First-principles data

| formula | space group | case | functional | remark | result |
|---|---|---|---|---|---|
| Fe6BP | C2 | - | r²SCAN | - | site magnetic moment (max.) 2.71 μ_B; saturation magnetic polarisation Js 1.98 T; magnitude of the spin polarisation P at the Fermi energy 46 %; energy by which FM order is favored over the best competing order 62 meV per magnetic atom |
| YNi4B | P6/mmm | - | r²SCAN | - | net spin moment 0.0 μB per atom |
| PtGe4 | Ccce | - | Eliashberg theory (on r2SCAN's linear response, with PBEsol's spin-orbit correction) | - | linear specific heat coefficient γel (r2SCAN, incl. any SOC correction) 2.40 mJ/(mol K²); anisotropic Eliashberg Tc with the r2SCAN functional (incl. SOC correction, if any) 0.0 K; λep 0.26; r2SCAN-based isotropic Migdal–Eliashberg critical temperature corrected for spin-orbit interaction where applicable 0.0 K; product λ⟨ω²⟩ of EPC constant and mean square phonon frequency in r2SCAN, with any SOC correction 69 meV²; ω_log (r2SCAN, with any SOC correction) 13.2 meV |
| orthorhombic BiCuSe | Pmn2₁ | - | r²SCAN | - | bulk elastic modulus 71 GPa |
| rhombohedral Sr₆CdHf(BO₃)₆ | R3̄ | (022̄1) face | r²SCAN | - | surface formation energy 1.0 J m⁻² |
| monoclinic Gd₅S₇ | C2/m | - | r2SCAN+rVV10 | the magnetic order is undecided | net spin moment 0.0 μB per atom |
| triclinic K₂Ti₁₂O₂₅ | P1 | - | HSE | without LO-TO splitting | ω_max(Γ) 964 cm^-1 |
| monoclinic VSiO₃ | C2/c | - | r2SCAN+U with the gap of HSE06, with independent particles | - | thin-film extinction coefficient (k) at λ = 193 nm 0.13; film RI at 193 nm 1.77 |
| orthorhombic zinc tin nitride | Pna2₁ | wavelength: 248, thickness: 2000, diameter: 80, bias: 5, gap: HSE06, bands: hse06 | a photodiode's simulation (drift-diffusion, with HSE06's gap and carriers and r2SCAN's spectrum) | - | photodetector bandwidth 10.79 GHz; QE at 248 nm 100 %; bandwidth-efficiency product (BEP) 10.79 GHz; photocurrent density at saturation 1329.7 A/cm² |
| trigonal SrTiTeO₆ | P312 | - | G₀W₀@r2SCAN (with r2SCAN's spin-orbit coupling added) | - | calculated energy difference between the lowest direct and fundamental quasiparticle gaps (G₀W₀ including spin–orbit coupling) 0.23 eV |
| trigonal barium zincate | P3₁21 | - | strained cells' stresses (r2SCAN) | - | P-wave modulus (AMSET input) 142 GPa |
| cubic CsFeO₂ | Fd3̄m | - | r2SCAN+U | - | calculated energy of the absorption threshold above the fundamental gap 0.05 eV; 589 nm birefringence 0.000; index of refraction at 589 nm 2.05 |